Calculated properties

F-terminated amorphous HfO$_2$ (6.7 F nm⁻²), reaction F* + Hf(MeCp)2Me(OMe) → OMe* + Hf(MeCp)2MeF (Hf(MeCp)2Me(OMe) = methoxo(methyl)bis(methylcyclopentadienyl)hafnium), surface cell area 1.19 nm²; rev-vdW-DF2//r²SCAN+rVV10 (remark: not checked against measurements; one patch of a glass that a learned potential made; the slab has a lower form); reaction energy before product desorption, relative to the separated reactants: -1.05 eV; ΔE, separated reactants → separated products: -0.20 eV; ΔE$_{des}$ (gaseous product): 0.85 eV
TiN(100) (clean surface), reaction Ru(tmm)(CO)3 → Ru(tmm)(CO)2* + CO* (Ru(tmm)(CO)3 = tricarbonyl(trimethylenemethane)ruthenium) at a full inhibitor layer of 1-octanethiol (bound by OctSH → C8H17S* + ½ H2; 5.6 per nm²), less one molecule per cell,, surface cell area 1.78 nm²; r²SCAN+rVV10 (remark: not checked against measurements; the reference layer relaxed to a lower form); reaction energy before product desorption, relative to the separated reactants: 1.59 eV
a-SiO$_2$ slab with 4.1 surface OH per nm², reaction [C6H6O3P]* + Ru(tmm)(CO)3 → [C6H6O3P]Ru(tmm)(CO)2* + CO (Ru(tmm)(CO)3 = tricarbonyl(trimethylenemethane)ruthenium) at a full inhibitor layer of phenylphosphonic acid (bound by PhPO3H2 + OH* → PC6H6O3* + H2O; 3.4 per nm²), surface cell area 1.45 nm²; HSE06-D3(BJ)//r²SCAN+rVV10 (remark: not checked against measurements; one patch of a glass that a learned potential made; the slab has a lower form); reaction energy before product desorption, relative to the separated reactants: 0.89 eV; ΔE, separated reactants → separated products: 1.05 eV